{"formula": "β-Si3N4(0001) with 6.0 NH2 and 6.0 NH per nm²", "case": "etch step (*N)2(*NH)Si(SH) + HF(g) + H2O(g) → (*N)2SiF(SH) + *NH2 + H2O(g) (HF breaking the Si-N back bond (to *NH), with H2O as the proton's relay), 1.50 nm² cell", "xc": "RPBE//r2SCAN+rVV10", "remark": "r2SCAN+rVV10 missed its lab check on barriers; a higher saddle may lie on the way; a proton is already shared or passed in the adsorbed state; the path runs on past a lower adduct", "activation energy from the adsorbed state [eV]": 2.49, "overall barrier height (greatest energy of any state above any preceding one, desorption steps included) [eV]": 2.49}
{"formula": "α-cristobalite SiO2(101) with 4.9 single silanols per nm²", "case": "reaction B-O-H* + SiH3(NiPr2) → B-O-SiH3* + HNiPr2 (next cycle's ligand exchange; following O-H* + BCl3 → O-BCl2* + HCl and then O-BCl2* + H2O → O-BCl(OH)* + HCl and then O-BCl(OH)* + H2O → O-B(OH)2* + HCl; the grafted B is bonded to one O of the surface), 1.63 nm² cell", "xc": "r2SCAN+rVV10", "remark": "this method missed its lab check on barriers", "activation energy from the adsorbed state [eV]": 0.23, "ETS relative to the separated reactants [eV]": -0.55, "ΔE‡_rev (adsorbed products → TS) [eV]": 0.40, "overall kinetic barrier (largest E_later − E_earlier over all pairs of states, counting desorption) [eV]": 0.40}
{"formula": "Si(100)-(2×1):Cl with one Cl on each dimer atom", "case": "etch step (*Ge)2(*SiCl)SiCl + Cl(g) → (*Ge)(*SiCl)SiCl2 + *Ge• (Cl• breaking the Si-Ge back bond, from the Si side; Ge in place of two of the site's Si neighbours), 1.18 nm² cell", "xc": "HSE06-D3(BJ)//r2SCAN+rVV10 with a ωB97M-V cluster correction", "remark": "r2SCAN+rVV10 missed its lab check on barriers; semilocal DFT tends to lower or remove radicals' barriers; the saddle covers only part of the step; the saddle may be that of another motion", "activation energy from the adsorbed state [eV]": 0.06, "max_(i<j) (Ej − Ei) along the reaction path [eV]": 0.06}
{"formula": "m-HfO₂(1̄11) surface with mixed hydroxylation, 2.3 bridging and 2.3 terminal OH per nm²", "case": "reaction O-H* + HfBr4 → O-HfBr3* + HBr (first ligand exchange), 1.31 nm² cell", "xc": "RPBE//r2SCAN+rVV10", "remark": "r2SCAN+rVV10 missed its lab check on barriers; a lower path may exist; other bonds change too", "energy barrier from a local minimum to a saddle point, largest along the path [eV]": 0.77}
{"formula": "clean Ge(001)-(2×1) apart from the reaction site", "case": "reaction AsH2* → AsH* + H* (decomposition of an adsorbed fragment; the group's H moves to a surface Ge atom that is three or more bonds from its site, and its As atom bonds to a surface Ge atom that is two bonds from its site) at the two atoms of one dimer (Ge-AsH2 and Ge-H), 2.56 nm² cell", "xc": "HSE06-D3(BJ)//r2SCAN+rVV10", "remark": "r2SCAN+rVV10 missed its lab check on barriers; a lower path may exist; other bonds change too; the saddle covers only part of the step", "ΔE‡ [eV]": 2.13}
{"formula": "clean GaAs(111)B-(2×2) surface", "case": "reaction Si2H6(g) → SiH3* + SiH3* (dissociative adsorption) at two atoms of one trimer (bare As and bare As), 1.66 nm² cell", "xc": "r2SCAN+rVV10", "remark": "this method missed its lab check on barriers", "activation energy from the adsorbed state [eV]": 1.93, "transition state energy with respect to the isolated reactants [eV]": 1.54, "reverse barrier [eV]": 1.93, "ΔE‡_overall, largest rise from any state to a subsequent one [eV]": 1.93}
{"formula": "hydroxylated rutile SnO2(110), with 4.7 terminal OH and 4.7 bridging OH per nm²", "case": "reaction O-SnI3* + H2O → O-SnI2(OH)* + HI (co-reactant's ligand exchange; following O-H* + SnI4 → O-SnI3* + HI; the grafted Sn is bonded to one O and one OH of the surface), 1.29 nm² cell", "xc": "HSE06-D3(BJ)//r2SCAN+rVV10", "remark": "r2SCAN+rVV10 missed its lab check on barriers; sensitive to the slab's thickness; the saddle may be that of another motion", "activation energy from the adsorbed state [eV]": 1.32, "ETS relative to the separated reactants [eV]": 0.63, "ΔE‡_rev (adsorbed products → TS) [eV]": 0.02, "overall kinetic barrier (largest E_later − E_earlier over all pairs of states, counting desorption) [eV]": 1.67}
{"formula": "Si₀.₅Ge₀.₅(100)-(2×1) slab whose dimer atoms each carry one H", "case": "reaction Si-H* + MgCp2 → Si-Mg(C5H5)* + CpH (ligand exchange on a hydrogen-ended surface), 1.22 nm² cell", "xc": "ωB97M-V//r2SCAN+rVV10", "remark": "not checked against measurements; one random arrangement of the alloy", "activation energy from the adsorbed state [eV]": 1.62, "transition state energy with respect to the isolated reactants [eV]": 1.02, "ΔE‡_rev (adsorbed products) [eV]": 0.84, "overall kinetic barrier for reaction and desorption (largest cumulative climb between any state and a later one) [eV]": 1.62}
{"formula": "clean (110) face of GaP", "case": "reaction Si (adatom) + Ga (top layer) → Si (top layer) + Ga (adatom) (an adatom's exchange into the top layer), 1.25 nm² cell", "xc": "RPBE//r2SCAN+rVV10", "remark": "not checked against measurements", "energy barrier from a local minimum to a saddle point, largest along the path [eV]": 0.47, "Ea,rev (largest minimum-to-saddle rise) [eV]": 1.64}
{"formula": "Ge(001)-(2×1):H", "case": "reaction SnCl4(g) + H* → SnCl3* + HCl(g) (exchange with a surface group; the two bonds swap partners) at a surface Sn atom next to Ge, 2.56 nm² cell", "xc": "HSE06-D3(BJ)//r2SCAN+rVV10 with a ωB97M-V cluster correction", "remark": "not checked against measurements", "activation energy from the adsorbed state [eV]": 1.53, "transition state energy with respect to the isolated reactants [eV]": 0.94, "ΔE‡_rev (adsorbed products) [eV]": 1.94, "overall kinetic barrier for reaction and desorption (largest cumulative climb between any state and a later one) [eV]": 1.53}
{"formula": "AlN(101̄0) with coadsorbed OH (one on each surface Al) and H (one on each surface N)", "case": "etch step *Al + *NH + HCl(g) + H2O(g) → *Al-Cl + *NH-H + H2O(g) (HCl splitting its H-Cl bond over Al and NH, with H2O as the proton's relay), 0.93 nm² cell", "xc": "rev-vdW-DF2//r2SCAN+rVV10", "remark": "not checked against measurements; a higher saddle may lie on the way; a lower path may exist; the saddle covers only a later part of the step; the surface is metastable, as it has a lower form", "activation energy from the adsorbed state [eV]": 2.25, "barrier height relative to the separated reactants [eV]": 1.30}
{"formula": "hydroxylated α-Al₂O₃(0001) surface bearing 15.3 bridging OH per nm²", "case": "reaction O-H* + O-Zr(OH)3* → (O)2Zr(OH)2* + H2O (condensation; following O-H* + ZrCl4 → O-ZrCl3* + HCl and then O-ZrCl3* + H2O → O-ZrCl2(OH)* + HCl and then O-ZrCl2(OH)* + H2O → O-ZrCl(OH)2* + HCl and then O-ZrCl(OH)2* + H2O → O-Zr(OH)3* + HCl; the grafted Zr is bonded to one O and two OH of the surface), 1.37 nm² cell", "xc": "rev-vdW-DF2//r2SCAN+rVV10", "remark": "not checked against measurements", "reaction barrier [eV]": 0.63, "ΔE‡_rev (adsorbed products → TS) [eV]": 0.31, "overall kinetic barrier (largest E_later − E_earlier over all pairs of states, counting desorption) [eV]": 1.31}
{"formula": "ZnF2(110)", "case": "ligand transfer F* + SiCl(CH3)3 → Cl* + SiF(CH3)3, which hands Cl to a top Zn atom (originally bonded to 5 F), 1.65 nm² cell", "xc": "r2SCAN+rVV10", "remark": "this method missed its lab check on barriers", "activation energy from the adsorbed state [eV]": 0.93, "TS energy relative to separated reactants [eV]": -0.20, "barrier for the reverse step, starting from the adsorbed products [eV]": 1.03}
{"formula": "LaF3(0001)", "case": "ligand transfer F* + B(NMe2)3 → NMe2* + BF(NMe2)2, which hands NMe2 to a top La atom (originally bonded to 9 F), 1.33 nm² cell", "xc": "HSE06-D3(BJ)//r2SCAN+rVV10", "remark": "r2SCAN+rVV10 missed its lab check on barriers; a higher saddle may lie on the way; a lower path may exist; other bonds change too", "activation energy from the adsorbed state [eV]": 1.82, "TS energy relative to separated reactants [eV]": 0.85, "barrier for the reverse step, starting from the adsorbed products [eV]": 0.29, "overall barrier height with desorption, max(Ej − Ei) for state j after state i [eV]": 2.07}
{"formula": "clean MgO(100)", "case": "ligand transfer O* + POCl3 → O-POCl2* + Cl*, which hands Cl to a top Mg atom (originally bonded to 5 O), 1.41 nm² cell", "xc": "r2SCAN+rVV10", "remark": "not checked against measurements; a lower path may exist", "ETS − EIS [eV]": 0.34, "TS energy relative to separated reactants [eV]": -0.38, "reverse barrier [eV]": 1.36, "max_(i<j) (Ej − Ei) along the reaction path [eV]": 0.34}
{"formula": "OH-covered bixbyite In₂O₃(111), bridging OH site density 3.4 per nm²", "case": "reaction OH* + tBuOH → OtBu* + H2O (surface group's replacement), 1.78 nm² cell", "xc": "RPBE//r2SCAN+rVV10", "remark": "not checked against measurements; the barrier may be largely the molecule's release from another site; the product isn't quite the equation's", "activation energy from the adsorbed state [eV]": 0.40, "transition state energy with respect to the isolated reactants [eV]": 0.22, "ΔE‡_rev (adsorbed products) [eV]": 0.00, "overall kinetic barrier for reaction and desorption (largest cumulative climb between any state and a later one) [eV]": 0.47}